compound	space group	system	functional	remark	result
GaLa3O6	Cmc21	-	DFT-r2SCAN	-	lattice thermal conductivity in its best direction at 300 K by the Boltzmann equation in r2SCAN 3.94 W/(m K)
COs2SiTh	Cmcm	-	DFT-r2SCAN	-	bulk modulus 228 GPa
GeInSe	R-3m	-	evGW0	-	calculated band gap 0.9 eV
Bi2Sc3Te (10-1) surface	C2/m	-	r2SCAN+rVV10	-	surface energy 0.6 J/m²
Sr2NiMoO6	I4/m	-	Meep, on r2SCAN+U with the gap of HSE06	-	wire-grid extinction ratio at 193 nm 5.1 dB; wire-grid transmittance at 193 nm 26 %
BaRu4Sn6	I-42m	-	r2SCAN+rVV10	-	net magnetic moment 0.0 μB per atom
monoclinic lanthanum niobate	-	-	DFT-r2SCAN	-	shear modulus 39 GPa; Young's modulus 104 GPa
Ge2RuY3	Pnma	-	DFT-r2SCAN	-	net magnetic moment 0.0 μB per atom
Na4Ni5O10	P-1	-	r2SCAN+U	the magnetic order is undecided	net magnetic moment 0.0 μB per atom
PbSi3Te4	R3m	temperature: 300, mass of: Pb, mass: 72.6	Boltzmann equation in r2SCAN+rVV10, with Pb's mass set to 72.6	-	share of the lattice thermal conductivity that is tunnelling between modes at 300 K by the Boltzmann equation in r2SCAN, with one element's mass changed 15.92 %; share of the heat-carrying phonons' scattering that is by four-phonon collisions at 300 K by the Boltzmann equation in r2SCAN, with one element's mass changed 11.5 %; free path beyond which half of the heat is carried at 300 K by the Boltzmann equation in r2SCAN, with one element's mass changed 4.5 nm; lattice thermal conductivity along a at 300 K by the Boltzmann equation in r2SCAN, with one element's mass changed 1.30 W/(m K); lattice thermal conductivity along b at 300 K by the Boltzmann equation in r2SCAN, with one element's mass changed 1.30 W/(m K); lattice thermal conductivity along c at 300 K by the Boltzmann equation in r2SCAN, with one element's mass changed 1.16 W/(m K)
Al2Ca4O11Si2	R-3c	-	DFT-r2SCAN	-	shear modulus 90 GPa; Young's modulus 227 GPa
CdGa4Sb4Se	R3m	-	DFT-HSE06	-	volume 29 Å³ per atom